First-principles data

At the HSE06 level, KCaBi in P4/nmm, tetragonal shows a computed VBM–CBM gap of 1.5 eV. At the r²SCAN+U level, Fe₂AlVO₆ in Pna2₁, orthorhombic shows a computed smallest valence-to-conduction band separation at the same k-point of 1.28 eV. According to r2SCAN, CaAl5P3 in P21/m has an E_f of -0.6 eV/atom. According to PBEsol, L12 scandium trialuminide has a volume of 17 Å³/atom. At the r2SCAN level, InWN₃ in Pnma, orthorhombic shows an E_f of -0.2 eV/atom. At the r2SCAN level, Mn₃PtAs₂ in I4̄2d, tetragonal shows a volume of 17 Å³/atom. At the r²SCAN+rVV10 level, Rb₅K₄Pt₂C₄I₅ in C2/m, monoclinic shows an E_f of -0.9 eV/atom. According to r²SCAN+rVV10, La₂TiWS₆ in P1̄, triclinic has a theoretical density of 5.39 g/cm3, a decomposition energy ΔE_d (compound minus competing phases) of 108 meV/atom, a cohesive energy per atom of 5.81 eV/atom and an electronic density of states at the Fermi level N(E_F) of 0.13 per eV per atom. According to r2SCAN, Cu₈Bi in C2/m, monoclinic has a theoretical density of 9.50 g/cm3, a decomposition energy ΔE_d (compound minus competing phases) of 24 meV/atom, a cohesive energy per atom of 3.69 eV/atom and an electronic density of states at the Fermi level N(E_F) of 0.32 per eV per atom. At the r2SCAN level, Sr₂Lu₂O₅ in R3̄m, rhombohedral (non-spin-polarized) shows a volume of 15 Å³/atom. At the r²SCAN+rVV10 level, ZnAlPO in P1, triclinic shows a theoretical density of 3.81 g/cm3, a decomposition energy ΔE_d (compound minus competing phases) of 130 meV/atom and a cohesive energy per atom of 4.46 eV/atom. According to r²SCAN+U, Cr₂O₅ (dichromium pentoxide) in Pmmn, orthorhombic has a shear modulus of 29 GPa and a modulus of elasticity in tension of 72 GPa. At the HSE06 level, tetragonal palladium(II) oxide shows an E_f of -0.6 eV/atom. As measured, it has a formation enthalpy of -116.25 kJ/mol (298 K, EMF). According to r²SCAN+rVV10, Mn₄SiTe₂ in I4/mmm, tetragonal has a maximum on-site magnetic moment of 3.94 μB and a volume magnetization μ_0M of 0.00 T. According to HSE06, W₅O₂N₆ in P6₃/mmc, hexagonal has a computed VBM–CBM gap of 0.1 eV. At the r2SCAN level, Zr2IrPd5 in P4/mmm shows a theoretical density of 11.85 g/cm3, a decomposition energy ΔE_d (compound minus competing phases) of 36 meV/atom, a cohesive energy per atom of 5.68 eV/atom and an electronic density of states at the Fermi level N(E_F) of 0.36 per eV per atom. According to r²SCAN+rVV10, NdPd2Sb in Pnma (no spin) has an E_f of -0.9 eV/atom. According to AFQMC on cohesion (against r²SCAN), Li₄Ca₂MgSi₂N₆ in C2/m, monoclinic has a cohesive energy correction ΔE_coh from AFQMC of 0.00 eV/atom. At the r2SCAN level, the (221) face of Ti₂Co₃RhSn₂ in Pn3̄m, cubic shows a surface formation energy of 2.2 J m⁻². According to r2SCAN, the (102) face of Mn₃Fe in P4/mmm, tetragonal has a surface formation energy of 2.1 J m⁻². According to r²SCAN+U, Mg2HgNi3O6 in R-3m has a shear modulus of 39 GPa and a modulus of elasticity in tension of 110 GPa. According to r²SCAN+rVV10, GdBrCl in R3m (remark: the magnetic order is undecided) has a magnetic moment of 2.7 Bohr magnetons per atom. At the PBEsol+DMFT at 600 K with J = 0.9 eV and a fixed double counting level, TiMo₆Mn in R3̄m, rhombohedral (j: 0.9, double counting: fixed, kelvin: 600) shows a magnetic-ion contribution to the states at the poorer edge of the DMFT gap (0 if there is no gap or a wide band sets it) of 0.00 %. At the r²SCANh level, CaHf(BH₄)₆ in Fm3̄, cubic shows a weight fraction released as H₂ in the first step of 4.98 %. According to r2SCAN, Ru2AgGe in P21 has a magnetic moment of 0.0 Bohr magnetons per atom. At the DD-r²SCANH with spin-orbit coupling level, Cs10Rb2TiPb5Sn3S4 in P1 shows a computed VBM–CBM gap of 1.5 eV. According to r2SCAN, Si₂CNF in P3m1, trigonal has a magnetic moment of 0.0 Bohr magnetons per atom. According to r²SCAN+U, Ga₄Ti₃O₁₂ in P1, triclinic (non-spin-polarized) has a computed VBM–CBM gap of 2.4 eV. According to r2SCAN, FeHf₂ZrN₅ in P1, triclinic has a maximum on-site magnetic moment of 3.29 μB, a volume magnetization μ_0M of 0.00 T and a magnetic energy difference ΔE = E_other − E_FM (lowest-energy other order) of -399 meV per magnetic atom. According to r2SCAN, PuFe₂ in Fd3̄m, cubic has a theoretical density of 12.19 g/cm3, a decomposition energy ΔE_d (compound minus competing phases) of -1 meV/atom, a cohesive energy per atom of 4.20 eV/atom and an electronic density of states at the Fermi level N(E_F) of 1.07 per eV per atom. Measurements on it find a density of 12.53 g/cm³ (Cu2Mg type, X-ray). At the r2SCAN level, the (211) face of Pt₃Si in I4/mcm, tetragonal shows an E_vac − E_F of 5.3 eV. At the r²SCAN+rVV10 level, AlTiNS₂ in P3m1, trigonal shows a volume of 15 Å³/atom.